{"formula": "amorphous indium gallium zinc oxide with an atomic ratio of In:Ga:Zn = 5:1:3", "case": "In atom (with a share of the trapped electrons; neighbours O at 2.14, 2.23, 2.23 and 2.32 Å; nearest metal In at 2.97 Å; 1.98 Å from the defect) at an O vacancy holding one H (charge -1; as H on metal; the missing O was bonded to 3 In and 1 Zn; nearest metals In at 1.6 Å, In at 2.0 Å, Zn at 2.1 Å, In at 2.7 Å and In at 3.4 Å)", "xc": "r²SCAN", "remark": "not checked against measurements; a learned potential made the glass; it may ionize in a larger cell; metals trap two of the electrons, and in HSE06 such forms are almost never as stable as charge +1; without the cell's charged background, about 0.2 eV higher per unit of positive charge; with the core hole its sign may differ", "initial-state chemical shift of the In 1s binding energy from its mean in the defect-free film [eV]": 0.60, "In 1s binding energy shift without final-state effects, relative to the same atom in the absence of the defect [eV]": 0.44}
{"formula": "In2O3 with an amorphous structure", "case": "In atom (bonded to 6 O; 3.69 Å from the defect) at interstitial H (charge -1; as H on metal; nearest metals In at 1.9 Å, In at 2.8 Å, In at 2.8 Å, In at 3.1 Å and In at 3.5 Å)", "xc": "r²SCAN", "remark": "not checked against measurements; a learned potential made the glass; usually not the lowest form at this charge; without the cell's charged background, about 0.2 eV higher per unit of positive charge; with the core hole its sign may differ", "initial-state chemical shift of the In 1s binding energy from its mean in the defect-free film [eV]": -0.27, "In 1s binding energy shift without final-state effects, relative to the same atom in the absence of the defect [eV]": 0.03}
{"formula": "amorphous indium gallium zinc oxide with an atomic ratio of In:Ga:Zn = 3:2:1", "case": "In atom (bonded to 5 O; 3.01 Å from the defect) at interstitial H (charge -1; as a hydroxyl; nearest metals Ga at 2.4 Å, In at 2.8 Å, In at 3.0 Å, In at 3.2 Å and Ga at 3.2 Å)", "xc": "r²SCAN", "remark": "not checked against measurements; a learned potential made the glass; it may ionize in a larger cell; metals trap two of the electrons, and in HSE06 such forms are almost never as stable as charge +1; includes a lasting rearrangement of the glass; without the cell's charged background, about 0.2 eV higher per unit of positive charge; with the core hole its sign may differ", "initial-state chemical shift of the In 1s binding energy from its mean in the defect-free film [eV]": -0.08, "In 1s binding energy shift without final-state effects, relative to the same atom in the absence of the defect [eV]": 0.06}
{"formula": "amorphous In-Zn oxide (In:Zn = 2:1)", "case": "In atom (bonded to 6 O; to 4 O without the defect; 3.90 Å from the defect) at an O vacancy (charge +2; the missing O was bonded to 3 In; nearest metals In at 2.0 Å, In at 2.5 Å, In at 3.4 Å, In at 3.5 Å and In at 3.7 Å)", "xc": "r²SCAN", "remark": "not checked against measurements; a learned potential made the glass; without the cell's charged background, about 0.2 eV higher per unit of positive charge; with the core hole its sign may differ", "initial-state chemical shift of the In 1s binding energy from its mean in the defect-free film [eV]": -0.20, "In 1s binding energy shift without final-state effects, relative to the same atom in the absence of the defect [eV]": -0.35}
{"formula": "amorphous ternary oxide containing indium and zinc in a mole ratio of 1 to 3", "case": "In atom (with a share of the trapped electrons; neighbours O at 2.19, 2.21, 2.24 and 2.36 Å; H at 2.32 Å; nearest metal In at 2.88 Å; 2.06 Å from the defect) at an O vacancy holding one H (charge -1; as H on metal; the missing O was bonded to 2 In and 1 Zn; nearest metals Zn at 1.9 Å, In at 2.1 Å, In at 2.2 Å, Zn at 2.6 Å and Zn at 2.9 Å)", "xc": "r²SCAN", "remark": "not checked against measurements; a learned potential made the glass; it may ionize in a larger cell; metals trap two of the electrons, and in HSE06 such forms are almost never as stable as charge +1; without the cell's charged background, about 0.2 eV higher per unit of positive charge; with the core hole its sign may differ", "initial-state chemical shift of the In 1s binding energy from its mean in the defect-free film [eV]": 0.33, "In 1s binding energy shift without final-state effects, relative to the same atom in the absence of the defect [eV]": 0.48}
{"formula": "low-density a-InGaZnO4 model with ρ = 5.24 g·cm⁻³", "case": "In atom (bonded to 4 O and 1 H; to 5 O without the defect; 1.90 Å from the defect) at an O vacancy with one H 2.3 Å away (charge +1; as H on metal; the missing O was bonded to 1 In, 1 Ga and 1 Zn; the metals nearest to the vacant site are In at 2.1 Å, Zn at 2.4 Å, Ga at 3.3 Å, In at 3.5 Å and Zn at 3.7 Å)", "xc": "r²SCAN", "remark": "not checked against measurements; a learned potential made the glass; includes a lasting rearrangement of the glass; without the cell's charged background, about 0.2 eV higher per unit of positive charge; with the core hole its sign may differ", "initial-state chemical shift of the In 1s binding energy from its mean in the defect-free film [eV]": 0.59, "In 1s binding energy shift without final-state effects, relative to the same atom in the absence of the defect [eV]": 0.39}
{"formula": "amorphous In-Zn oxide (In:Zn = 1:1)", "case": "In atom (bonded to 6 O; 3.57 Å from the defect) at an O vacancy (charge 0; the missing O was bonded to 2 In and 2 Zn; nearest metals In at 1.4 Å, Zn at 1.7 Å, In at 2.6 Å, Zn at 2.7 Å and Zn at 3.0 Å)", "xc": "r²SCAN", "remark": "not checked against measurements; a learned potential made the glass; it may ionize in a larger cell; with the core hole its sign may differ", "initial-state chemical shift of the In 1s binding energy from its mean in the defect-free film [eV]": 0.04, "In 1s binding energy shift without final-state effects, relative to the same atom in the absence of the defect [eV]": 0.05}
{"formula": "amorphous indium gallium zinc oxide with an atomic ratio of In:Ga:Zn = 5:1:6", "case": "In atom (bonded to 5 O; 2.68 Å from the defect) at interstitial H (charge -1; as a hydroxyl; nearest metals In at 2.7 Å, Zn at 2.7 Å, Ga at 2.8 Å, Zn at 2.8 Å and Zn at 3.3 Å)", "xc": "r²SCAN", "remark": "not checked against measurements; a learned potential made the glass; it may ionize in a larger cell; metals trap two of the electrons, and in HSE06 such forms are almost never as stable as charge +1; without the cell's charged background, about 0.2 eV higher per unit of positive charge; with the core hole its sign may differ", "initial-state chemical shift of the In 1s binding energy from its mean in the defect-free film [eV]": -0.07, "In 1s binding energy shift without final-state effects, relative to the same atom in the absence of the defect [eV]": -0.18}
{"formula": "amorphous indium gallium zinc oxide with an atomic ratio of In:Ga:Zn = 3:1:1", "case": "In atom (bonded to 5 O; 3.85 Å from the defect) at an O vacancy with one H 2.7 Å away (charge -1; as H on metal; the missing O was bonded to 2 In and 1 Ga; the metals nearest to the vacant site are In at 1.5 Å, Ga at 1.7 Å, In at 2.9 Å, Zn at 3.2 Å and In at 3.3 Å)", "xc": "r²SCAN", "remark": "not checked against measurements; a learned potential made the glass; metals trap two of the electrons, and in HSE06 such forms are almost never as stable as charge +1; includes a lasting rearrangement of the glass; without the cell's charged background, about 0.2 eV higher per unit of positive charge; with the core hole its sign may differ", "initial-state chemical shift of the In 1s binding energy from its mean in the defect-free film [eV]": 0.12, "In 1s binding energy shift without final-state effects, relative to the same atom in the absence of the defect [eV]": -0.04}
{"formula": "amorphous ternary oxide containing indium and zinc in a mole ratio of 1 to 2", "case": "In atom (neighbours O at 2.07, 2.16, 2.18, 2.21, 2.44 and 2.47 Å; nearest metal Zn at 3.05 Å), sample 3, generated by quenching, no defect introduced", "xc": "r²SCAN", "remark": "not checked against measurements; a learned potential made the glass", "initial-state chemical shift of the In 1s binding energy from its mean in the defect-free film [eV]": 0.14}
{"formula": "amorphous In-Ga oxide (In:Ga = 1:5)", "case": "In atom (with a share of the trapped electrons; neighbours O at 2.15, 2.17 and 2.23 Å; nearest metal In at 2.86 Å; 3.82 Å from the defect) at interstitial H (charge -1; as a hydroxyl; nearest metals Ga at 2.5 Å, Ga at 2.6 Å, Ga at 2.8 Å, Ga at 3.0 Å and Ga at 3.2 Å)", "xc": "r²SCAN", "remark": "not checked against measurements; a learned potential made the glass; metals trap two of the electrons, and in HSE06 such forms are almost never as stable as charge +1; includes a lasting rearrangement of the glass; without the cell's charged background, about 0.2 eV higher per unit of positive charge; with the core hole its sign may differ", "initial-state chemical shift of the In 1s binding energy from its mean in the defect-free film [eV]": 0.04, "In 1s binding energy shift without final-state effects, relative to the same atom in the absence of the defect [eV]": -0.28}
{"formula": "amorphous indium gallium zinc oxide with an atomic ratio of In:Ga:Zn = 10:1:1", "case": "In atom (bonded to 6 O; 3.72 Å from the defect) at an O vacancy (charge +2; the missing O was bonded to 4 In; nearest metals In at 2.3 Å, In at 2.5 Å, In at 2.5 Å, In at 3.1 Å and In at 3.6 Å)", "xc": "r²SCAN", "remark": "not checked against measurements; a learned potential made the glass; without the cell's charged background, about 0.2 eV higher per unit of positive charge; with the core hole its sign may differ", "initial-state chemical shift of the In 1s binding energy from its mean in the defect-free film [eV]": 0.01, "In 1s binding energy shift without final-state effects, relative to the same atom in the absence of the defect [eV]": 0.35}
{"formula": "amorphous In-Ga-Zn oxide (In:Ga:Zn = 2:3:1)", "case": "In atom (bonded to 5 O; 2.47 Å from the defect) at an O vacancy (charge 0; the missing O was bonded to 2 Ga and 1 Zn; nearest metals Ga at 1.5 Å, Zn at 1.8 Å, In at 2.5 Å, Ga at 3.0 Å and Zn at 3.2 Å)", "xc": "r²SCAN", "remark": "not checked against measurements; a learned potential made the glass; with the core hole its sign may differ", "initial-state chemical shift of the In 1s binding energy from its mean in the defect-free film [eV]": -0.01, "In 1s binding energy shift without final-state effects, relative to the same atom in the absence of the defect [eV]": -0.23}
{"formula": "amorphous indium gallium zinc oxide with an atomic ratio of In:Ga:Zn = 4:1:1", "case": "In atom (bonded to 6 O; 3.16 Å from the defect) at interstitial H (charge -1; as a hydroxyl; nearest metals In at 2.5 Å, In at 2.7 Å, In at 2.8 Å, In at 3.2 Å and In at 3.3 Å)", "xc": "r²SCAN", "remark": "not checked against measurements; a learned potential made the glass; metals trap two of the electrons, and in HSE06 such forms are almost never as stable as charge +1; includes a lasting rearrangement of the glass; without the cell's charged background, about 0.2 eV higher per unit of positive charge; with the core hole its sign may differ", "initial-state chemical shift of the In 1s binding energy from its mean in the defect-free film [eV]": -0.46, "In 1s binding energy shift without final-state effects, relative to the same atom in the absence of the defect [eV]": 0.10}
{"formula": "amorphous In-Zn oxide (In:Zn = 5:1)", "case": "In atom (bonded to 6 O and 1 H; to 6 O without the defect; 2.28 Å from the defect) at an O vacancy holding two H (charge 0; as two H on metals; the missing O was bonded to 2 In and 1 Zn; nearest metals Zn at 1.9 Å, In at 2.2 Å, In at 2.4 Å, Zn at 3.2 Å and In at 3.4 Å)", "xc": "r²SCAN", "remark": "not checked against measurements; a learned potential made the glass; the structure isn't a minimum in HSE06; with the core hole its sign may differ", "initial-state chemical shift of the In 1s binding energy from its mean in the defect-free film [eV]": 0.07, "In 1s binding energy shift without final-state effects, relative to the same atom in the absence of the defect [eV]": 0.20}
{"formula": "amorphous indium gallium zinc oxide with an atomic ratio of In:Ga:Zn = 1:1:2", "case": "In atom (bonded to 5 O and 1 H; to 6 O without the defect; 2.02 Å from the defect) at an O vacancy holding two H (charge +2; as one H on metal and a hydroxyl; the missing O was bonded to 2 In and 2 Zn; nearest metals Zn at 1.9 Å, In at 2.2 Å, In at 2.5 Å, Zn at 2.6 Å and Ga at 3.3 Å)", "xc": "r²SCAN", "remark": "not checked against measurements; a learned potential made the glass; without the cell's charged background, about 0.2 eV higher per unit of positive charge; with the core hole its sign may differ", "initial-state chemical shift of the In 1s binding energy from its mean in the defect-free film [eV]": 0.61, "In 1s binding energy shift without final-state effects, relative to the same atom in the absence of the defect [eV]": 0.45}
{"formula": "amorphous ternary oxide containing indium and gallium in a mole ratio of 1 to 2", "case": "In atom (bonded to 5 O and 1 H; to 5 O without the defect; 2.04 Å from the defect) at an O vacancy holding one H (charge +1; as H on metal; the missing O was bonded to 3 In and 1 Ga; nearest metals Ga at 1.9 Å, In at 2.1 Å, In at 2.3 Å, In at 2.7 Å and In at 3.6 Å)", "xc": "r²SCAN", "remark": "not checked against measurements; a learned potential made the glass; without the cell's charged background, about 0.2 eV higher per unit of positive charge; with the core hole its sign may differ", "initial-state chemical shift of the In 1s binding energy from its mean in the defect-free film [eV]": 0.48, "In 1s binding energy shift without final-state effects, relative to the same atom in the absence of the defect [eV]": 0.42}
{"formula": "amorphous indium gallium zinc oxide with an atomic ratio of In:Ga:Zn = 2:1:3", "case": "In atom (neighbours O at 2.05, 2.11, 2.13, 2.18 and 2.23 Å; nearest metal Zn at 3.22 Å; 2.33 Å from the defect) at an O vacancy (charge +2; the missing O was bonded to 3 In and 1 Ga; nearest metals In at 2.2 Å, In at 2.3 Å, In at 2.5 Å, Ga at 2.6 Å and Ga at 3.1 Å)", "xc": "r²SCAN", "remark": "not checked against measurements; a learned potential made the glass; without the cell's charged background, about 0.2 eV higher per unit of positive charge; with the core hole its sign may differ", "initial-state chemical shift of the In 1s binding energy from its mean in the defect-free film [eV]": 0.10, "In 1s binding energy shift without final-state effects, relative to the same atom in the absence of the defect [eV]": 0.24}
{"formula": "amorphous ternary oxide containing indium and zinc in a mole ratio of 1 to 5", "case": "In atom (bonded to 5 O and 1 H; to 6 O without the defect; 2.04 Å from the defect) at an O vacancy holding one H (charge +1; as H on metal; the missing O was bonded to 2 In and 2 Zn; nearest metals Zn at 2.0 Å, In at 2.2 Å, Zn at 2.3 Å, In at 2.4 Å and In at 2.8 Å)", "xc": "r²SCAN", "remark": "not checked against measurements; a learned potential made the glass; without the cell's charged background, about 0.2 eV higher per unit of positive charge; with the core hole its sign may differ", "initial-state chemical shift of the In 1s binding energy from its mean in the defect-free film [eV]": 0.19, "In 1s binding energy shift without final-state effects, relative to the same atom in the absence of the defect [eV]": 0.37}
{"formula": "amorphous In-Ga-Zn oxide (In:Ga:Zn = 1:1:4)", "case": "In atom (bonded to 6 O; 3.56 Å from the defect) at an O vacancy holding one H (charge -1; as H on metal; the missing O was bonded to 1 Ga and 2 Zn; nearest metals Zn at 1.4 Å, Ga at 1.8 Å, Zn at 2.0 Å, Zn at 3.4 Å and In at 3.6 Å)", "xc": "r²SCAN", "remark": "not checked against measurements; a learned potential made the glass; it may ionize in a larger cell; metals trap two of the electrons, and in HSE06 such forms are almost never as stable as charge +1; without the cell's charged background, about 0.2 eV higher per unit of positive charge; with the core hole its sign may differ", "initial-state chemical shift of the In 1s binding energy from its mean in the defect-free film [eV]": -0.17, "In 1s binding energy shift without final-state effects, relative to the same atom in the absence of the defect [eV]": -0.19}
{"formula": "amorphous indium gallium zinc oxide with an atomic ratio of In:Ga:Zn = 1:3:2", "case": "In atom (neighbours O at 2.08, 2.09, 2.10, 2.17, 2.38 and 2.39 Å; nearest metal Zn at 2.94 Å; 2.59 Å from the defect) at interstitial H (charge +1; as a hydroxyl; nearest metals Zn at 2.3 Å, In at 2.6 Å, Ga at 2.8 Å, Zn at 2.9 Å and Ga at 2.9 Å)", "xc": "r²SCAN", "remark": "not checked against measurements; a learned potential made the glass; includes a lasting rearrangement of the glass; without the cell's charged background, about 0.2 eV higher per unit of positive charge; with the core hole its sign may differ", "initial-state chemical shift of the In 1s binding energy from its mean in the defect-free film [eV]": -0.15, "In 1s binding energy shift without final-state effects, relative to the same atom in the absence of the defect [eV]": -0.55}
{"formula": "amorphous indium gallium zinc oxide with an atomic ratio of In:Ga:Zn = 3:1:2", "case": "In atom (bonded to 6 O; to 5 O without the defect; 3.98 Å from the defect) at an O vacancy holding two H (charge +2; as one H on metal and a hydroxyl; the missing O was bonded to 4 In; nearest metals In at 2.1 Å, In at 2.3 Å, In at 2.3 Å, In at 2.6 Å and Ga at 3.5 Å)", "xc": "r²SCAN", "remark": "not checked against measurements; a learned potential made the glass; without the cell's charged background, about 0.2 eV higher per unit of positive charge; with the core hole its sign may differ", "initial-state chemical shift of the In 1s binding energy from its mean in the defect-free film [eV]": 0.67, "In 1s binding energy shift without final-state effects, relative to the same atom in the absence of the defect [eV]": 0.01}
{"formula": "amorphous In-Ga-Zn oxide (In:Ga:Zn = 1:3:6)", "case": "In atom (bonded to 5 O; 2.74 Å from the defect) at interstitial H (charge +1; as a hydroxyl; nearest metals Zn at 2.2 Å, Zn at 2.4 Å, Ga at 2.4 Å, In at 2.7 Å and Zn at 2.8 Å)", "xc": "r²SCAN", "remark": "not checked against measurements; a learned potential made the glass; without the cell's charged background, about 0.2 eV higher per unit of positive charge; with the core hole its sign may differ", "initial-state chemical shift of the In 1s binding energy from its mean in the defect-free film [eV]": 0.77, "In 1s binding energy shift without final-state effects, relative to the same atom in the absence of the defect [eV]": 0.39}
{"formula": "amorphous In-Ga oxide (In:Ga = 2:1)", "case": "In atom (bonded to 6 O; to 5 O without the defect; 2.82 Å from the defect) at an O vacancy (charge 0; the missing O was bonded to 2 In and 2 Ga; nearest metals Ga at 1.6 Å, Ga at 1.7 Å, In at 2.6 Å, In at 2.8 Å and Ga at 3.4 Å)", "xc": "r²SCAN", "remark": "not checked against measurements; a learned potential made the glass; includes a lasting rearrangement of the glass; with the core hole its sign may differ", "initial-state chemical shift of the In 1s binding energy from its mean in the defect-free film [eV]": 0.61, "In 1s binding energy shift without final-state effects, relative to the same atom in the absence of the defect [eV]": 0.10}